DFT results

Q: What does rev-vdW-DF2 give for CHCHCCH(O)CH2CH2CC(a) → CHCHCCH(O)CH2CHCC(a) + H(a) on the Rh(100) facet (remark: not checked against measurements)?
A: The reaction energy (each species adsorbed separately) is 0.58 eV.